LAK on r2SCAN geometries predicts that an O atom (bonded to 3 In and 1 Zn at 2.10 to 2.19 Å) in amorphous In-Zn oxide (In:Zn = 2:1) (defect-free, quenched sample 3) (remark: such values missed their lab check; a learned potential made the glass) has a ¹⁷O C_Q of 3.16 MHz. LAK on r2SCAN geometries predicts that an O atom (bonded to 2 Ga and 1 Zn; 2.82 Å from the defect) at interstitial H (charge +1; as a hydroxyl; nearest metals Ga at 2.3 Å, Zn at 2.4 Å, Zn at 2.4 Å, Ga at 2.7 Å and Zn at 2.7 Å) in amorphous indium gallium zinc oxide with an atomic ratio of In:Ga:Zn = 1:3:2 (remark: such values missed their lab check; a learned potential made the glass) has a ¹⁷O C_Q of 3.90 MHz. DFT (r2SCAN) gives an O atom (bonded to 4 In; to 5 In without the defect; 2.74 Å from the defect) at an O vacancy holding one H (charge +1; as H on metal; the missing O was bonded to 3 In and 1 Ga; nearest metals Ga at 1.8 Å, In at 2.2 Å, In at 2.3 Å, In at 2.8 Å and Ga at 3.4 Å) in non-crystalline In-Ga oxide of metal composition In:Ga = 3:1 (remark: such values missed their lab check; a learned potential made the glass) a ¹⁷O C_Q of -1.93 MHz and a η (EFG) of 0.48. LAK on r2SCAN geometries gives an O atom (bonded to 1 Ga and 3 Zn; 3.75 Å from the defect) at interstitial H (charge -1; as a hydroxyl; nearest metals Zn at 2.4 Å, Ga at 2.4 Å, Zn at 2.4 Å, Zn at 2.6 Å and Ga at 3.2 Å) in non-crystalline Ga-Zn oxide of metal composition Ga:Zn = 1:1 (remark: such values missed their lab check; a learned potential made the glass; metals trap two of the electrons; includes a lasting rearrangement of the glass; the sign means little, as η is near 1) a ¹⁷O C_Q of 1.62 MHz. LAK on r2SCAN geometries gives an O atom (bonded to 1 Ga and 2 Zn; 3.06 Å from the defect) at an O vacancy with one H 2.4 Å away (charge -1; as H on metal; the missing O was bonded to 4 Zn; the metals nearest to the vacant site are Zn at 1.6 Å, Zn at 1.6 Å, Zn at 1.8 Å, Zn at 2.3 Å and Zn at 3.2 Å) in non-crystalline Ga-Zn oxide of metal composition Ga:Zn = 1:5 (remark: such values missed their lab check; a learned potential made the glass; the structure isn't a minimum in HSE06; it may ionize in a larger cell; metals trap two of the electrons, and in HSE06 such forms are almost never as stable as charge +1) a ¹⁷O C_Q of 4.30 MHz. LAK on r2SCAN geometries predicts that an O atom (bonded to 1 In and 3 Zn; 3.47 Å from the defect) at an O vacancy (charge +2; the missing O was bonded to 1 Ga and 3 Zn; nearest metals Zn at 2.3 Å, Zn at 2.5 Å, Zn at 2.6 Å, Ga at 2.8 Å and Zn at 3.2 Å) in amorphous indium gallium zinc oxide with an atomic ratio of In:Ga:Zn = 1:3:6 (remark: such values missed their lab check; a learned potential made the glass; includes a lasting rearrangement of the glass) has a ¹⁷O C_Q of 2.34 MHz. HSE06 on r2SCAN geometries predicts that an O atom (bonded to 3 Ga; 3.12 Å from the defect) at interstitial H (charge -1; as H on metal; nearest metals Ga at 1.6 Å, Ga at 2.2 Å, Ga at 2.6 Å, In at 2.8 Å and Ga at 3.1 Å) in non-crystalline In-Ga oxide of metal composition In:Ga = 1:2 (remark: such values missed their lab check; a learned potential made the glass; usually not the lowest form at this charge) has a ¹⁷O C_Q of 5.59 MHz. HSE06 on r2SCAN geometries gives an O atom (bonded to 1 In and 2 Ga; 2.66 Å from the defect) at an O vacancy holding one H (charge +1; as H on metal; the missing O was bonded to 3 In and 1 Ga; nearest metals In at 2.3 Å, In at 2.4 Å, Ga at 2.4 Å, In at 2.5 Å and Ga at 2.8 Å) in amorphous indium gallium zinc oxide with an atomic ratio of In:Ga:Zn = 2:3:1 (remark: such values missed their lab check; a learned potential made the glass) a ¹⁷O C_Q of 5.62 MHz. r2SCAN with semicore states gives an O atom (bonded to 1 Ga and 2 Zn at 1.81 to 1.94 Å) in amorphous indium gallium zinc oxide with an atomic ratio of In:Ga:Zn = 3:1:1 (defect-free, melt-quenched sample 5) (remark: such values missed their lab check; a learned potential made the glass) a ¹⁷O C_Q of 4.78 MHz. HSE06 on r2SCAN geometries predicts that an O atom (bonded to 1 Ga and 3 Zn; 3.00 Å from the defect) at interstitial H (charge -1; as a hydroxyl; nearest metals Zn at 2.3 Å, Zn at 2.5 Å, Zn at 2.5 Å, Zn at 2.6 Å and Zn at 2.9 Å) in amorphous indium gallium zinc oxide with an atomic ratio of In:Ga:Zn = 1:1:4 (remark: such values missed their lab check; a learned potential made the glass; metals trap two of the electrons, and in HSE06 such forms are almost never as stable as charge +1; includes a lasting rearrangement of the glass) has a ¹⁷O C_Q of 2.89 MHz. HSE06 on r2SCAN geometries gives an O atom (bonded to 2 Ga and 1 Zn; 3.14 Å from the defect) at interstitial H (charge +1; as a hydroxyl; nearest metals Ga at 2.5 Å, Ga at 2.6 Å, Ga at 2.6 Å, Ga at 2.7 Å and Ga at 3.3 Å) in non-crystalline Ga-Zn oxide of metal composition Ga:Zn = 5:1 (remark: such values missed their lab check; a learned potential made the glass; includes a lasting rearrangement of the glass) a ¹⁷O C_Q of 3.96 MHz. r2SCAN with semicore states gives an O atom (bonded to 3 Ga at 1.84 to 1.90 Å) in amorphous indium gallium zinc oxide with an atomic ratio of In:Ga:Zn = 1:4:1 (defect-free, melt-quenched sample 3) (remark: such values missed their lab check; a learned potential made the glass; the sign means little, as η is near 1) a ¹⁷O C_Q of 4.95 MHz.